DFT results

With hybrid DFT (HSE06), we obtain for a (010) slab of ordered Mg0.5Zn1.5Rh (space group #11) (8.1 Å film) a WF of 4.23 eV.